Computed values

Q: What does DFT-HSE06 give for GaIrScTi (space group P4mm)?
A: The near-Fermi-level density of states (DOS, window half-width ≈ 0.2 eV) is 0.657 states/eV per atom, the mean Fermi speed is 3.102 10⁵ m/s, the Hill shear modulus is 69.30 GPa, the Young's modulus (Voigt–Reuss–Hill average) is 178.3 GPa, the elastic stiffness constant C$_{11}$ is 262.1 GPa and the elastic stiffness constant C$_{12}$ is 46.09 GPa.